First-principles data

BaPbTeSe [R3m, rhombohedral] / GGA-PBE / calculated minimum direct band gap 1.582 eV
Al4N3P [P-6m2, hexagonal] / rev-vdW-DF2 / V/N 18.1 Å³ per atom
MoGeSi [Cmcm], +3.38% shear strain between [100] and [010] / WC / density of states within about 0.2 eV of the Fermi energy 0.146 states/eV per atom
Na2O [Pn-3m], on the lattice of Ag2O / LDA (remark: without LO-TO splitting) / highest optical phonon frequency at Γ 613 cm^-1
Al3P2As [P3m1, trigonal], (0001) in-plane biaxial strain of +2.4% / LDA / V/N 21.6 Å³ per atom
ordered Hf0.5Zr0.5SSe, two-dimensional crystal / PBE0@PBE / calculated bandgap 2.25 eV
Ga4AsN3 [Cm, monoclinic] / PET-MAD-S 1.6 (machine-learned potential) / V/N 13.8 Å³ per atom
ordered W0.5Mo0.5Se0.75S0.25Te, two-dimensional crystal, both in-plane lattice constants changed by +1.5% / Stillinger-Weber (force field) / strain-induced change in total energy 5.395 meV per atom / average in-plane stress (tensile positive) 1.657 N/m
ordered Hg0.5Zn0.5Ga2S4 [C2, monoclinic] / revPBE / effective mass of electrons 0.22 m₀
Sc2PbS4 [Pnma, orthorhombic], under uniaxial strain of +3% in the [001] direction / HSE / calculated bandgap 2.55 eV
KAg3O2 [P-3m1, trigonal] / GGA-PBE / effective mass of electrons 2.25 m₀
ZrNbW2N4 [Pmm2], -1.5% biaxial strain in the (001) plane, other dimensions held / PET-OMat-S (machine-learned potential) / strain-induced change in total energy 12.12 meV per atom / average in-plane stress (tensile positive) -12.37 GPa
zincblende CdS / GGA-PBEsol / polycrystalline shear modulus in the Voigt-Reuss-Hill approximation 17.63 GPa / isotropic Young's modulus in the Voigt–Reuss–Hill (VRH) scheme 48.28 GPa / energy difference ΔE with respect to the wurtzite phase 1.66 meV per atom / VRH Poisson's ratio 0.369 / longitudinal sound speed in the polycrystalline material 4.182 km s⁻¹; vs measured: CdS (P63mc): shear modulus 15 GPa, Young's modulus 41 GPa (polycrystal, 298 K), longitudinal speed of sound 4.5 km/s (300 K); CdS (hexagonal, P63mc): Poisson's ratio 0.38 (293 K, polycrystal average from single-crystal data)
PbSn2C3 [P3m1, trigonal], under uniaxial strain of -3% in the [0001] direction / GW (G₀W₀@PBE) / calculated minimum direct band gap 0.328 eV
Zr5AuSn3 [P63/mcm] / optB88-vdW (remark: doubtful: it includes the strain energy of another functional's geometry) / ΔEf -0.53 eV per atom
K2NiV2O7 [P2, monoclinic] / PBE+U / largest on-site spin moment 1.790 Bohr magnetons
cubic BaRuO3, under uniaxial strain of +2% in the [111] direction / HSE (remark: doubtful) / largest on-site spin moment 1.106 Bohr magnetons
ZrV2SSe5 [P3m1, trigonal] / HSE / largest on-site spin moment 1.394 Bohr magnetons
Zn5Se3Te2 [Imm2], +2% uniaxial strain along [001] / r²SCAN+D4 / calculated bandgap 1.25 eV
MnAs2P2 [C2/c, monoclinic] / GGA-PBE / magnetic moment 0.20 μB/atom
MgSnS2 [P4mm] / rev-vdW-DF2 / hole conductivity effective mass (directional harmonic mean) 0.732 m₀
Ti3SiO8 [Cmmm, orthorhombic], applied [010]–[100] shear of +3.6% / SevenNet-l3i5+D3(BJ) (machine-learned potential) / strain-induced change in total energy 1.977 meV per atom / shear stress τ 1.813 GPa
Ca2PdO3 [Immm, orthorhombic] / MACE-MPA-0 (machine-learned potential) / V/N 13.5 Å³ per atom
In2GaAl2Sb5 [R3m] / PET-MAD-S 1.6 (machine-learned potential) / lowest Γ-point phonon frequency excluding acoustic modes (imaginary reported as negative) 27.84 cm^-1